clean GaN(0001) surface with gallium adatoms in a (2×2) arrangement, reaction SiH4(g) → SiH3* + H* (dissociative adsorption; SiH3 goes to the Ga adatom and H to the Ga rest atom) at an adatom and the nearest rest atom (bare Ga and bare Ga), 1.05 nm² simulation cell by ωB97M-V//r²SCAN+rVV10 (remark: r2SCAN+rVV10 missed its lab check on barriers; other bonds change too) => Ea from the adsorbed state 0.45 eV, ΔE‡ measured from the infinitely separated reactants -0.13 eV, overall kinetic barrier (largest cumulative energy climb between any state and a later one) 0.45 eV
bare (-111) surface of monoclinic ZrO2, etch step *ZrBr + HBr(g) → *ZrBr-Br + H (on 1 O) (HBr splitting its H-Br bond; once the site has reacted with 1 HBr), in-plane supercell area: 1.33 nm2 by ωB97M-V//r²SCAN+rVV10 (remark: not checked against measurements; a barrierless path may exist; a higher saddle may lie on the way; the saddle covers only a later part of the step) => ETS − E_intermediate 0.30 eV, relative energy of the transition state, with the separated reactants as zero -0.39 eV
α-cristobalite SiO2(101) with 4.9 F per nm², etch step (*O)3SiF + HF(g) → (*O)2SiF2 + *OH (HF breaking the Si-O back bond), 1.63 nm² cell by HSE06-D3(BJ)//r²SCAN+rVV10 with a CCSD(T) cluster correction (remark: r2SCAN+rVV10 missed its lab check on barriers) => Ea (from the adsorbed state) 1.35 eV, transition-state energy minus the sum of the isolated reactant energies 1.19 eV, Ea (reverse) 0.99 eV, Ea,overall (largest value of later-state energy minus earlier-state energy) 1.35 eV
a-AlOF, ligand transfer F* + SiCl2(CH3)2 → Cl* + SiFCl(CH3)2, which hands Cl to a top Al atom (originally bonded to 4 F and 2 O), in-plane supercell area: 1.39 nm2 by r²SCAN+rVV10 (remark: this method missed its lab check on barriers; a higher saddle may lie on the way; one site of one small amorphous model; the barrier may be largely the molecule's release from another site; the starting site has a lower form) => Ea from the adsorbed state 1.26 eV, relative energy of the transition state, with the separated reactants as zero 0.44 eV, activation energy of the reverse reaction, measured from the adsorbed products 1.72 eV, overall activation barrier including product desorption (maximum energy increase from any state to a subsequent one) 1.26 eV
hydrogen-terminated silicon (110) surface with one H atom on each topmost Si, reaction Si-H* + SiCl4 → Si-SiCl3* + HCl, 1.25 nm² periodic slab model by r²SCAN+rVV10 (remark: this method missed its lab check on barriers) => activation barrier relative to the adsorbed state 2.80 eV, transition-state level, with the zero of energy at the separated reactants 2.50 eV
amorphous WO3 with 4.1 OH per nm² (a model of tungsten's native oxide), reaction O-H* + HfCl4 → O-HfCl3* + HCl at a full inhibitor layer of acetic acid (bound by AcOH + OH* → C2H3O2* + H2O; 3.4 per nm²), less one molecule per cell,, 1.46 nm² cell by HSE06-D3(BJ)//r²SCAN+rVV10 (remark: not checked against measurements; a structure isn't fully relaxed; one patch of a glass that a learned potential made) => activation barrier relative to the adsorbed state 1.03 eV
NH2/NH-terminated amorphous Si3N4 (4.3 NH2/nm², 4.3 NH/nm²), reaction BuNH2 → C4H11N* (in which the surface's N-Si bond parts; BuNH2 = butylamine), 1.16 nm² periodic slab model by rev-vdW-DF2//r²SCAN+rVV10 (remark: r2SCAN+rVV10 missed its lab check on barriers; its edge-sharing tetrahedra may be unusually reactive; one patch of a glass that a learned potential made; the slab has a lower form) => activation barrier relative to the adsorbed state 0.97 eV, transition-state level, with the zero of energy at the separated reactants 0.15 eV
a-HfO2 slab with 6.7 surface OH per nm², reaction OH* + HexSH → C6H13S* + H2O (HexSH = hexanethiol), 1.19 nm² periodic slab model by optB88-vdW//r²SCAN+rVV10 (remark: r2SCAN+rVV10 missed its lab check on barriers; a higher saddle may lie on the way; an approximate top, which may be no true saddle; one patch of a glass that a learned potential made) => activation barrier relative to the adsorbed state 0.47 eV, transition-state level, with the zero of energy at the separated reactants -0.90 eV
bare tungsten(110), reaction ZrCp(NMe2)3 → C11H22N3Zr* + H* (by C-H scission; ZrCp(NMe2)3 = (cyclopentadienyl)tris(dimethylamido)zirconium) at a full inhibitor layer of aniline (bound by aniline → C6H6N* + ½ H2; 2.0 per nm²), 1.48 nm² periodic slab model by rev-vdW-DF2//r²SCAN+rVV10 (remark: not checked against measurements; its electronic state is in doubt) => activation barrier relative to the adsorbed state 0.64 eV
amorphous Al2O3 with 7.2 OH per nm², reaction C2F3O2* + H2 → CF3COOH + H* at a full inhibitor layer of CF3COOH (bound by CF3COOH + OH* → C2O2F3* + H2O; 3.6 per nm²), 1.11 nm² cell by r²SCAN+rVV10 (remark: this method missed its lab check on layers' densities and losses; one patch of a glass that a learned potential made; the slab has a lower form) => activation barrier relative to the adsorbed state 1.95 eV, transition-state level, with the zero of energy at the separated reactants 1.80 eV, ΔEr for forming the adsorbed products from the non-interacting reactants 1.23 eV, overall reaction energy, separated reactants to separated products 2.17 eV, E_des of the gaseous product 0.93 eV
4H-SiC(0001), with one H on each top Si atom, reaction Si-H* + MoO2Cl2 → Si-MoO2Cl* + HCl (ligand exchange on a hydrogen-ended surface), 0.98 nm² cell by r²SCAN+rVV10 (remark: not checked against measurements; a spin crossing wasn't calculated; on the hexagonally stacked one of this polytype's two terraces; the saddle covers only part of the step) => Ea from the adsorbed state 1.08 eV, ΔE‡ measured from the infinitely separated reactants 0.81 eV
biaxially strained (−3.0%) clean Si(001)-(2×1), reaction Ge (adatom) + Si (top layer) → Ge (top layer) + Si (adatom) (an adatom's exchange into the top layer), 2.22 nm² simulation cell by HSE06-D3(BJ)//r²SCAN+rVV10 (remark: not checked against measurements; a spin crossing wasn't calculated; a structure isn't fully relaxed; its electronic state is in doubt) => Ea 1.42 eV, energy barrier of the reverse step 1.11 eV
bare TiN(100), reaction RuCp2 → C10H9Ru* + H* (by C-H scission, with the H going to the surface's N; RuCp2 = bis(cyclopentadienyl)ruthenium) at a full inhibitor layer of aniline (bound by aniline → C6H6N* + ½ H2; 4.5 per nm²), 1.78 nm² cell by r²SCAN+rVV10 (remark: not checked against measurements; from a constrained structure, not a true saddle; its electronic state is in doubt) => activation barrier relative to the adsorbed state 4.83 eV
otherwise clean AlN(11-20), reaction H* + H* → H2(g) (recombinative desorption) at two bonded surface atoms (Al-H and N-H), 1.07 nm² cell by RPBE//r²SCAN+rVV10 (remark: r2SCAN+rVV10 missed its lab check on barriers) => Ea 1.47 eV, reverse reaction barrier relative to the adsorbed product state 0.87 eV
clean (110) face of InAs, reaction Al(CH3)3(g) → Al(CH3)2* + CH3* (dissociative adsorption; Al(CH3)2 goes to the As atom and CH3 to the In atom) at two bonded surface atoms (bare In and bare As), 1.57 nm² simulation cell by HSE06-D3(BJ)//r²SCAN+rVV10 (remark: r2SCAN+rVV10 missed its lab check on barriers) => Ea from the adsorbed state 0.53 eV, ΔE‡ measured from the infinitely separated reactants -0.87 eV, energy barrier of the reverse step 0.41 eV